Computed values

CCHCHCHC(C)CC* → CCHCHCHCC* + C2* on Mo(321) was studied in r2SCAN+rVV10//rev-vdW-DF2 (remark: the same calculation in rev-vdW-DF2 missed its lab check), where its activation barrier from the adsorbed reactant equals 0.36 eV.
the H-transfer step from adsorbed SiHCl to the Ir(111) surface, SiHCl* → SiCl* + H* was studied in RPBE//rev-vdW-DF2 (remark: the saddle is mainly another motion than the bond's breaking), where its activation barrier from the adsorbed reactant equals 0.01 eV.
the reaction H2* → 2 H* on Ru/Si-terminated CsCl-type RuSi(110) was studied in rev-vdW-DF2 (remark: this method missed its lab check), where its activation barrier from the adsorbed reactant equals 0.09 eV and its energy of the transition state relative to the gas-phase reactant equals -0.25 eV.
Within rev-vdW-DF2, the H-transfer step from adsorbed COOH to the Rh(211) surface, COOH* → CO$_{2}$* + H* (remark: this method missed its lab check) is found to have an activation barrier from the adsorbed reactant of 0.86 eV.
Within rev-vdW-DF2, the reaction Ru(EtCp)(dmpd)* → Ru(cyclo[C(CH2CH2)CHCHCHCH])(dmpd)* + H* on Ru(10-11) (dmpd: 2,4-dimethylpentadienyl) (remark: this method missed its lab check) is found to have an activation barrier from the adsorbed reactant of 0.88 eV and an energy of the transition state relative to the gas-phase reactant of -0.92 eV.
Within r2SCAN+rVV10//rev-vdW-DF2, the reaction Rh(acac)2* → Rh(acac)* + acac* on Al/Rh-terminated RhAl(110) (acac: acetylacetonate) (remark: the same calculation in rev-vdW-DF2 missed its lab check; the barrier may be far too high, as the path may not begin at the reactant's lowest pose) is found to have an activation barrier from the adsorbed reactant of 1.25 eV.